compound  symmetry  theory  result
Ga$_{4}$SrO$_{7}$  C2/c  r2SCAN  depth of the self-trapped hole's level 2.15 eV; hole self-trapping energy 0.82 eV
HfW2O8  P213  r2SCAN  depth of the self-trapped hole's level 2.71 eV; hole self-trapping energy 1.046 eV
Bi$_{4}$Ba$_{8}$O$_{17}$  Cm  r2SCAN  depth of the self-trapped hole's level 1.10 eV; hole self-trapping energy 0.046 eV
α-V$_{2}$Pb$_{3}$O$_{8}$  C2  r2SCAN  depth of the self-trapped hole's level 1.12 eV; hole self-trapping energy 0.33 eV; depth of the level of a hole self-trapped on O 0.00 eV
In$_{2}$TeS$_{2}$  I4$_{1}$md  r2SCAN+rVV10  depth of the self-trapped hole's level 0.40 eV; hole self-trapping energy 0.138 eV
SnZr$_{3}$O$_{7}$  P2$_{1}$  r2SCAN  depth of the self-trapped hole's level 1.86 eV; hole self-trapping energy 0.842 eV
orthorhombic MgSiN$_{2}$  Pna2$_{1}$  r2SCAN+rVV10  depth of the self-trapped hole's level 0.72 eV; hole self-trapping energy 0.11 eV
Zn$_{4}$Li$_{10}$O$_{9}$  P4$_{2}$/nmc  r2SCAN  depth of the self-trapped hole's level 1.19 eV; hole self-trapping energy 0.313 eV
Ca3TeO6  R-3  r2SCAN  depth of the self-trapped hole's level 2.07 eV; hole self-trapping energy 0.686 eV
Mg2ZnS3  Cc  r2SCAN  depth of the self-trapped hole's level 1.16 eV; hole self-trapping energy 0.01 eV
Hf3SiO8  I-42m  r2SCAN  depth of the self-trapped hole's level 1.86 eV; hole self-trapping energy 0.667 eV
3R delafossite CuYO$_{2}$  -  r2SCAN  depth of the self-trapped hole's level 0.60 eV; hole self-trapping energy 0.17 eV
AlYGeO$_{5}$  Pbam  r2SCAN  depth of the self-trapped hole's level 2.37 eV; hole self-trapping energy 1.03 eV
Pb$_{2}$VO$_{8}$Se$_{2}$Cl  P2$_{1}$  r2SCAN  depth of the self-trapped hole's level 1.47 eV; hole self-trapping energy 0.63 eV; depth of the level of a hole self-trapped on O 0.00 eV
In$_{2}$Na$_{2}$SiS$_{6}$  Cc  r2SCAN+rVV10  depth of the self-trapped hole's level 1.50 eV; hole self-trapping energy 0.468 eV
ScBiO$_{3}$  R3c  r2SCAN  depth of the self-trapped hole's level 1.32 eV; hole self-trapping energy 0.554 eV